{"compound": "Ta₄As₃", "space_group": "C2/m", "method": "r2SCAN+rVV10, for the best-conducting or the mean polarisation", "remark": "above a zero of ε1 at 1.87 eV that is too damped to count", "energy of the lowest-lying plasmon mode for the most conducting or the mean polarization [eV]": 20.80}